O at the Σ5 (001) twist grain boundary in fcc Rh, A = 0.72 nm² per solute by r2SCAN (remark: not checked against measurements) -> free-surface segregation energy from an interstitial site in bulk Rh (negative if bound) (solute at its most stable site on either fracture surface) -3.24 eV
C segregant at the Ta-terminated Rh(111)/WC-type TaN(0001) coincidence interface, 1.00 nm² of interface per solute atom, surface cell ratio 16:13, relative rotation 13.9°, residual TaN strain 1.5% / 1.5% by r2SCAN (remark: not checked against measurements; an idealized interface, with no sites tried inside the TaN; the host has moments that may be an artifact; the conductor would break within itself first) -> free-surface segregation energy from an interstitial site in bulk Rh (negative if bound) (solute on the Rh fracture surface) -0.78 eV